Computed values

Within r2SCAN, He at an interstitial site in Ti₃Nb₂Ge₃ (space group No. 12) is found to have a binding energy (BE) of one additional He atom of -2.05 eV, a change in cell volume induced by one extra helium atom of 4.8 Å³ and a net spin moment change of the simulation cell after inserting one helium atom of 0.00 μ_B.
He at an interstitial site in YTiSi (space group No. 129) was studied in r2SCAN, where its binding energy (BE) of one additional He atom equals -1.21 eV, its change in cell volume induced by one extra helium atom equals 4.2 Å³ and its net spin moment change of the simulation cell after inserting one helium atom equals 0.14 μ_B.